Calculated properties

Ru(0001), with a quarter layer of O in hcp hollows (2×2), Ti atom (bonded to 4 F, and to O of the surface) of intact adsorbed TiF4, coverage 0.99 per nm² by PBEsol ΔSCF on r²SCAN+rVV10 geometries (remark: its lab check passed, but had no case like this; its calibration, in a metal, may not carry over; a bond of the surface opens; less sure for a transition metal in a compound) => Ti 2p3/2 core-level binding energy relative to EF (calibrated against one experimental peak) 456.38 eV
one Sn atom adsorbed on the bare (0001) surface of α-Al2O3 by r²SCAN+rVV10 (remark: this method missed its lab check on barriers) => activation energy for adatom hopping along the easiest direction 0.373 eV
tungsten diselenide, W primary knock-on atom (PKA), 2H form, one trajectory with 17.2 eV transferred to an atom bound to 6 selenium atoms, supercell of 150 atoms at 0 K on the r2SCAN+rVV10 lattice, initial momentum approx. 3° off [0001] and 48° off the direction toward a bonded neighbour, its line passing 0.2 Å from the Se site 4.9 Å further on by HSE06 on r²SCAN geometries (remark: not checked against measurements; run without spin, though a magnetic state lies lower) => stored defect energy after relaxation 8.95 eV
zinc oxide, Ag(Zn)–Ga(Zn), charge +1, spin 1/2, about C1 symmetry, nucleus: Zn with 4 O at 1.96 to 1.99 Å, 3.08 Å from the atom with the most spin by r²SCAN on HSE06 geometries (remark: the isotropic part lacks core polarization) => isotropic hyperfine coupling constant of ⁶⁷Zn -6.84 MHz, axial component (A∥ − A_iso)/2 of the ⁶⁷Zn hyperfine tensor 1.12 MHz
reaction AlH3(N(CH3)3)* → AlH2(N(CH3)3)* + H* on Al/Rh-terminated RhAl(110) precovered with 15.8 Al per nm², lateral cell area: 1.01 nm² by r²SCAN+rVV10//rev-vdW-DF2 (remark: the same calculation in rev-vdW-DF2 missed its lab check on clean surfaces' barriers; the barrier may be too high, as the path starts above the reactants' lowest state; the surface itself rearranges) => apparent activation energy relative to the gas-phase reactant -0.65 eV, TS energy shift, covered minus clean surface, gas-referenced 2.90 eV
pristine (110) facet of W, ordered monolayer of the phosphonic acid C11H23O3P (R-PO(OH)2 → RPO3H* + ½ H2, R = undec-10-enyl) by BEEF-vdW on rev-vdW-DF2 geometries (remark: not checked against measurements; a small difference, which magnifies errors) => differential reaction energy per molecule from 3.54 to 4.04 molecules/nm² (negative = favorable) -2.8 eV, differential reaction energy per molecule from 4.04 to 4.72 molecules/nm² (negative = favorable) -3.6 eV
α-cristobalite SiO2 (101) bearing 2.4 Me3SiO groups/nm² and 2.4 OH/nm², reaction O-H* + ZnEt2 → O-ZnEt* + C2H6 (first ligand exchange), lateral cell size 1.63 nm² by transition-state theory on r²SCAN+rVV10 (remark: this method missed its lab check on barriers) => log10 k for the surface reaction of the adsorbed reactant (k in s⁻¹, 300 °C) 5.4, log10 k for the surface reaction of the adsorbed reactant (k in s⁻¹, 400 °C) 6.4
monoclinic zirconia, C(O)–Mg(Zr), charge 0, spin 1, on the O site with 3 Zr at a mean 2.09 Å, about C1 symmetry, nucleus: Zr with 6 O at 2.04 to 2.32 Å and 1 C at 2.52 Å, 2.52 Å from the atom with the most spin by DFT-HSE06 (remark: the isotropic part is numerically unsure by about 3 MHz; the isotropic part lacks core polarization) => ⁹¹Zr hyperfine interaction tensor eigenvalue closest to zero -25.2 MHz, intermediate-magnitude principal value of the ⁹¹Zr hyperfine tensor -25.5 MHz, A(⁹¹Zr) principal value (largest in magnitude) -40.7 MHz
a-InGaZnO4 functionalized with OH at 6.9 groups/nm², surface O atom (bonded to H and In, and to Pt of the adsorbate; level with the adsorbate-free surface's top heavy atom) beside intact adsorbed Pt(MeCp)Me3, adsorption density 0.86 nm⁻² by r²SCAN ΔSCF on r²SCAN+rVV10 geometries (remark: its lab check passed, but had no case like this; one small patch, and a learned potential made the glass; the surface is metastable, as it has a lower form; partly dissociated, with a bond stretched by over 18%; a bond of the surface opens) => O 1s core-level binding energy (CLBE, from the surface's pre-adsorption vacuum level, aligned to one measured peak) 535.87 eV, binding energy offset of the oxygen 1s photoemission peak from the substrate's own peak 1.32 eV, initial-state contribution to the substrate-referenced oxygen 1s binding-energy shift 0.60 eV, O 1s XPS shift due to final-state effects, measured from the substrate's own peak 0.72 eV
excess Pt atom in non-crystalline HfO2, ground-state site in each structural model, averaged over models by PBEsol on r²SCAN geometries (remark: not checked against measurements; a learned potential made the glass) => (4+/2+) CTL above the VBM 0.51 eV, (2+/0) CTL above the VBM 1.69 eV, (0/-) CTL above the VBM 3.35 eV
Al3Zr in I4/mmm, free-standing 0.94 nm diameter [100] nanowire, D023 structure, 16 atoms per repeat, as Al12Zr4 by RPBE on rescaled r²SCAN geometries (remark: this method missed its lab check on elements' work functions) => work function 3.67 eV
β-Si3N4(0001) with 6.0 × 10^14 cm⁻² NH2 and 6.0 × 10^14 cm⁻² NH, etch step (*N)2(*NH)Si(NH2) + HCl(g) + H2O(g) → (*N)2(*NH)SiCl + H2O(g) + NH3(g) (HCl replacing NH2, with H2O as the proton's relay), A = 1.50 nm² per surface cell by transition-state theory on ωB97M-V//r²SCAN+rVV10 with a CCSD(T) cluster correction (remark: r2SCAN+rVV10 missed its lab check on barriers; a higher saddle may lie on the way; the saddle covers only a later part of the step) => log10 k (k in s⁻¹) at 25 °C, starting from the adsorbed state -22.3, log10 k (k in s⁻¹) at 250 °C, starting from the adsorbed state -6.8, log10 k (k in s⁻¹) at 600 °C, starting from the adsorbed state 1.5